Simulation summary

DFT-r2SCAN predicts that langbeinite-type Cs2Mg2W3O12 has an electron self-trapping energy of 1.16 eV, a separation between the self-trapped electron level and the bottom of the conduction band of 2.67 eV and an energy level below the CBM of an electron self-trapped on W of 2.67 eV.

DFT-r2SCAN predicts that NaCaBiMoO6 (Pna2_1) has an electron self-trapping energy of 1.04 eV, a separation between the self-trapped electron level and the bottom of the conduction band of 2.21 eV and an electron self-trapping energy at a metal or metalloid site of 1.04 eV.

DFT-r2SCAN gives LaTaO4 (I41/amd) an electron self-trapping energy of 0.59 eV, a separation between the self-trapped electron level and the bottom of the conduction band of 2.03 eV and an energy level below the CBM of an electron self-trapped on Ta of 2.03 eV.

DFT-r2SCAN predicts that sodium orthoniobate (Na3NbO4) (C2/m) has an electron self-trapping energy of 0.79 eV, a separation between the self-trapped electron level and the bottom of the conduction band of 1.91 eV and an energy level below the CBM of an electron self-trapped on Nb of 1.91 eV.

DFT-r2SCAN predicts that sodium dimolybdate (Na2Mo2O7) (C2/m) has an electron self-trapping energy of 1.17 eV, a separation between the self-trapped electron level and the bottom of the conduction band of 2.43 eV and an energy level below the CBM of an electron self-trapped on Mo of 2.43 eV.

DFT-r2SCAN predicts that Ag3Al2Si3BO12 (P21) (remark: no self-trapped carrier was found) has an electron self-trapping energy of 0.00 eV.